Computed values

Formula; Case; Functional; Remark; Result
a-InGaZnO₄ (low density, 4.75 g/cc); "Zn atom (bonded to 4 O; 3.49 Å from the defect) at an O vacancy (charge 0; the missing O was bonded to 2 In, 1 Ga and 1 Zn; nearest metals Zn at 1.8 Å, Ga at 1.9 Å, In at 2.6 Å, In at 2.6 Å and Ga at 3.3 Å)"; r2SCAN; "not checked against measurements; a learned potential made the glass; with the core hole its sign may differ"; "Zn 1s BE shift (initial state only) vs. mean Zn BE of the defect-free film -0.30 eV; change in the atom's initial-state Zn 1s binding energy on introducing the defect -0.36 eV"
interstitial Zn atom in Si-rich hydrogenated amorphous silicon nitride (a-SiN:H) containing 13 at.% H; q = +2, E_F = E_g/2 above the VBM, average of the lowest-energy sites of all cells; DD-PBE0 on r²SCAN geometries; "not checked against measurements; the glass is a bond-switching model; the glass settled further in some cells"; E_sol vs. isolated Zn atom 1.46 eV
amorphous SiO2 with 4.1 OH per nm²; "MoCl5 adsorbed on a full inhibitor layer of CF3COOH (bound by CF3COOH + OH* → C2O2F3* + H2O; 3.4 per nm²), 1.45 nm² cell"; transition-state theory on optB88-vdW//r²SCAN+rVV10; "not checked against measurements; one patch of a glass that a learned potential made; the slab has a lower form; with estimated vibrations"; "Arrhenius activation energy for molecular desorption (400 °C) 0.69 eV; log10 k_des (k_des in s⁻¹) for desorption of the intact molecule at 250 °C 10.9; log10 k_des (k_des in s⁻¹) for desorption of the intact molecule at 400 °C 12.4"
MgO(111) after surface hydroxylation, with 13.1 OH/nm² in bridging positions; "O atom (bonded to O of the surface; accepting 2 H bonds from O) of adsorbed atomic O, at a coverage of 1.09/nm²"; PBEsol ΔSCF on r²SCAN+rVV10 geometries; "at best metastable, as a reacted form is lower; less sure, as electrons probably drifted into a level that the hole pulls down"; "O 1s core-level binding energy (CLBE, from the surface's pre-adsorption vacuum level, aligned to one measured peak) 533.78 eV; oxygen 1s core-electron binding energy shift (ΔCEBE) from the same level in the substrate 1.42 eV"